Q: What does r2SCAN+U shifted to the HSE06 gap give for CsFeBP₃O₁₁ in #62?
A: The index of refraction for a-polarized light (589 nm) is 1.64, the real part of the refractive index for E ∥ b at 589 nm is 1.65 and the c-axis refractive index at 589 nm is 1.66.

Task: estimate the r2SCAN+U shifted to the HSE06 gap result for the lithium manganese hafnium oxide Li₄MnHfO₆ in #5.
Answer: index of refraction at 589 nm for light polarized perpendicular to the ab-plane 2.02, index of refraction for a-polarized light (589 nm) 2.12 and real part of the refractive index for E ∥ b at 589 nm 2.13

Task: estimate the r2SCAN+rVV10 shifted to the HSE06 gap result for C₂₄H₄₀N₂O₄ in #2.
Answer: index of refraction at 40° to the b-axis for a wavelength of 589 nm 1.56, refractive index at 589 nm for light polarized at 29° to a 1.70 and principal index of refraction at λ = 589 nm with vibration direction 34° from c 1.72

Task: estimate the r2SCAN shifted to the HSE06 gap result for the dysprosium rhenium oxide Dy₂ReO₅ in #87.
Answer: ordinary refractive index at 589 nm 2.49 and c-axis refractive index at 589 nm 2.68

Q: What does r2SCAN shifted to the HSE06 gap give for SrWON₂ in #1?
A: The index of refraction at 25° to the b-axis for a wavelength of 589 nm is 2.97, the principal index of refraction at λ = 589 nm with vibration direction 53° from c is 3.03 and the refractive index at 589 nm for light polarized at 48° to a is 3.37.

Q: What does r2SCAN+rVV10 shifted to the HSE06 gap give for C7H7NO6Zn in C2/c?
A: The index of refraction at 589 nm for light polarized perpendicular to the ab-plane is 1.52, the index of refraction for a-polarized light (589 nm) is 1.86 and the real part of the refractive index for E ∥ b at 589 nm is 1.86.

Q: What does r2SCAN+rVV10 shifted to the HSE06 gap give for the cesium praseodymium erbium telluride Cs₃Pr₂ErTe₆ in #12?
A: The index of refraction at 589 nm for light polarized perpendicular to the ab-plane is 2.62, the real part of the refractive index for E ∥ b at 589 nm is 2.88 and the index of refraction for a-polarized light (589 nm) is 2.88.

Q: What does r2SCAN shifted to the HSE06 gap give for Rb₂Ge₄O₇ in #164?
A: The ordinary refractive index at 589 nm is 1.85 and the c-axis refractive index at 589 nm is 1.79.

Q: What does r2SCAN+rVV10 shifted to the HSE06 gap give for C₁₄H₁₀O₄N₂ in #2?
A: The refractive index at 589 nm for light polarized at 30° to a is 1.52, the index of refraction at 42° to the b-axis for a wavelength of 589 nm is 1.94 and the principal index of refraction at λ = 589 nm with vibration direction 24° from c is 2.56.

Q: What does r2SCAN+rVV10 shifted to the HSE06 gap give for HgGe₂S₂ in #166?
A: The ordinary refractive index at 589 nm is 4.57 and the c-axis refractive index at 589 nm is 4.01.

Task: estimate the r2SCAN shifted to the HSE06 gap result for As₂P in #1.
Answer: index of refraction at 44° to the b-axis for a wavelength of 589 nm 4.11, principal index of refraction at λ = 589 nm with vibration direction 25° from c 4.25 and refractive index at 589 nm for light polarized at 7° to a 5.18

Task: estimate the r2SCAN shifted to the HSE06 gap result for BaMnAsF in #129.
Answer: ordinary refractive index at 589 nm 3.11 and c-axis refractive index at 589 nm 2.61

Task: estimate the r2SCAN shifted to the HSE06 gap result for the magnesium rhenium nitride Mg₄ReN₅ in #79.
Answer: ordinary refractive index at 589 nm 3.72 and c-axis refractive index at 589 nm 2.82

Q: What does r2SCAN+rVV10 shifted to the HSE06 gap give for the rubidium cerium zinc telluride RbCeZnTe₃ in #63?
A: The index of refraction for a-polarized light (589 nm) is 2.57, the real part of the refractive index for E ∥ b at 589 nm is 2.41 and the c-axis refractive index at 589 nm is 2.58.

Task: estimate the r2SCAN+rVV10 shifted to the HSE06 gap result for germanium disulfide (GeS₂) in #72.
Answer: index of refraction for a-polarized light (589 nm) 2.19, real part of the refractive index for E ∥ b at 589 nm 2.17 and c-axis refractive index at 589 nm 2.47
Measurements on GeS2 (amorphous) find a refractive index of 2.1635 (at 532 nm) and a refractive index of 2.2 (at 589 nm).

Task: estimate the r2SCAN+rVV10 shifted to the HSE06 gap result for the calcium tin iodide Ca₃SnI₈ in #166.
Answer: ordinary refractive index at 589 nm 2.27 and c-axis refractive index at 589 nm 2.22

Task: estimate the r2SCAN shifted to the HSE06 gap result for Sm₅As₂O₁₀Cl in #12.
Answer: principal index of refraction at λ = 589 nm with vibration direction 6° from c 1.99, real part of the refractive index for E ∥ b at 589 nm 2.05 and refractive index at 589 nm nearly parallel to a* 2.07

Task: estimate the r2SCAN+rVV10 shifted to the HSE06 gap result for the cesium lanthanum cadmium bromide CsLaCdBr₆ in #163.
Answer: ordinary refractive index at 589 nm 1.80 and c-axis refractive index at 589 nm 1.78

Task: estimate the r2SCAN+rVV10 shifted to the HSE06 gap result for Sr₃PbBr₆Cl₂ in #12.
Answer: principal index of refraction at λ = 589 nm with vibration direction 20° from c 1.84, refractive index at 589 nm for light polarized at 16° to a 1.89 and real part of the refractive index for E ∥ b at 589 nm 1.89

Q: What does r2SCAN+rVV10 shifted to the HSE06 gap give for PN4H8At in P4/nbm?
A: The ordinary refractive index at 589 nm is 1.78 and the c-axis refractive index at 589 nm is 1.71.

Q: What does r2SCAN shifted to the HSE06 gap with spin–orbit coupling give for PbCu₂SiS₄ in #154?
A: The ordinary refractive index at 589 nm is 3.15 and the c-axis refractive index at 589 nm is 3.24.

Q: What does r2SCAN shifted to the HSE06 gap give for BaCuCmO2(BO3) in P4bm?
A: The ordinary refractive index at 589 nm is 2.27 and the c-axis refractive index at 589 nm is 1.92.

Q: What does r2SCAN+rVV10 shifted to the HSE06 gap give for Sb₂AsSe₂ in #12?
A: The refractive index at 589 nm for light polarized at 3° to a is 3.96, the refractive index approximately perpendicular to (001) at a wavelength of 589 nm is 4.82 and the real part of the refractive index for E ∥ b at 589 nm is 5.74.

Q: What does r2SCAN shifted to the HSE06 gap with spin–orbit coupling give for BiAl(PO4)2 in C2/m?
A: The real part of the refractive index for E ∥ b at 589 nm is 1.85, the refractive index at 589 nm nearly parallel to a* is 1.88 and the principal index of refraction at λ = 589 nm with vibration direction 8° from c is 1.93.